Simulation summary

rev-vdW-DF2 run on Mo(110)-(2×1)-O with O in threefold hollows at half-monolayer coverage, band of the C-H stretch of CH3 bonded to N (the lower in wavenumber of 2 such; one mode per cell) at the reacting site after the step SiMe3(NMe2) → SiMe3* + NMe2*, 1.1 nm² cell (remark: such values missed their lab check in r2SCAN+rVV10; the product may have lower forms) finished: harmonic wavenumber = 2736 cm-1